* Cu2O(NO3)F [Fdd2, no. 43], element: Cu: r2SCAN+U+V mean U_LR (r2SCAN) 6.87 eV, average metal–ligand intersite Hubbard V from linear response (r2SCAN) 0.92 eV